HfFePd6 in P4/mmm, #123
functional: PBEsol
remark: not the ground state; doubtful: the average over energy may be far from the value at the Fermi level itself, and can even change the other way
density of states within about 0.4 eV of the Fermi level: 0.666 states/eV per atom

CdTaNi2 in P4/mmm, #123
functional: PBEsol
elastic constant C13: 104.7 GPa
elastic constant C33: 203.6 GPa
elastic constant C44: 57.41 GPa
Poisson's ratio (Hill average): 0.331
longitudinal speed of sound in a polycrystal: 4.401 km/s
transverse speed of sound in a polycrystal: 2.211 km/s